Computed values

| Crystal | Case | Theory | Remark | Overall diffusion barrier along the optimal minimum-energy path (MEP) through the glass, referenced to the lowest-energy site [eV] |
|---|---|---|---|---|
| hydrogenated amorphous silicon carbonitride (SiCN:H) with 21% H (modelled as Si46N32C26H28) | one NH3 molecule, at one cell's bottleneck, in a ring of 10 Si, 6 C and 4 N atoms, centred 1.79 Å from the nearest atom of the undisturbed glass, closest contact H to N 1.85 Å | rev-vdW-DF2 on r²SCAN+rVV10 geometries | not checked against measurements; the glass is a bond-switching model; for the intact gas, which may also react with the glass; counted from a lower form of the glass | 2.10 |